r²SCAN predicts that monoclinic Li4Pb2S5O [Cm] has a formation energy of -0.9 eV per atom.
SCAN gives monoclinic CaCdAs [C2/m] (remark: doubtful: it includes the strain energy of another functional's geometry) a formation energy of -0.8 eV per atom.
DFT-LDA predicts that monoclinic Ta2NiAs [P21/m] (remark: doubtful: it includes the strain energy of another functional's geometry) has a formation energy of -0.4 eV per atom.
HSE predicts that monoclinic Mg2ZnGeO4 [C2/m] (remark: doubtful: it includes the strain energy of another functional's geometry) has a formation energy of -1.8 eV per atom.
SevenNet-0 (machine-learned potential) gives rutile SnO2 a formation energy of -1.7 eV per atom. Experimentally, it has a formation enthalpy of -138.8 kcal/mol, or -2.006 eV/atom (rutile).
GGA-PBEsol predicts that orthorhombic Ag2CuAsSe4 [Aem2] has a formation energy of 0.0 eV per atom.
vdW-DF-cx predicts that monoclinic Rb2Sn3Te5 [C2/m] has a formation energy of -0.6 eV per atom.
DFT-LDA predicts that Au5Cu [P-62m] has a formation energy of 0.0 eV per atom.
MS2 predicts that rhombohedral MoPd [R-3m] (remark: doubtful: it includes the strain energy of another functional's geometry) has a formation energy of 0.1 eV per atom.
HSE gives tetragonal CaLaRu4Ge4 [P4/mmm] a formation energy of -0.7 eV per atom.
GGA-PBEsol predicts that trigonal Ga2Al4As3Sb3 [P3m1] has a formation energy of -0.2 eV per atom.
MS-B86bl gives tetragonal HfTaV2Ge2 [P4mm] a formation energy of -0.6 eV per atom.